Calculated properties

1. Cs2Th(AsO4)2 in I41/amd: DFT (r2SCAN) mean Bader atomic volume of cesium 35.6 Å^3, mean Bader atomic volume of thorium 17.4 Å^3, mean Bader atomic volume of arsenic 8.1 Å^3, mean Bader atomic volume of oxygen 17.1 Å^3
2. MgCdZn2Se4 in I-42m: r²SCAN+rVV10 mean Bader atomic volume of magnesium 6.7 Å^3, mean Bader atomic volume of cadmium 21.6 Å^3, mean Bader atomic volume of zinc 14.8 Å^3, mean Bader atomic volume of selenium 34.9 Å^3
3. LiBiIn<sub>2</sub>Cl<sub>6</sub> in P2<sub>1</sub>/c, No. 14: r²SCAN+rVV10 mean Bader atomic volume of lithium 3.7 Å^3, mean Bader atomic volume of bismuth 19.6 Å^3, mean Bader atomic volume of indium 29.9 Å^3, mean Bader atomic volume of chlorine 30.8 Å^3
4. Y<sub>5</sub>Si<sub>3</sub> in I4/mcm, No. 140: DFT (r2SCAN) mean Bader atomic volume of yttrium 18.5 Å^3, mean Bader atomic volume of silicon 33.9 Å^3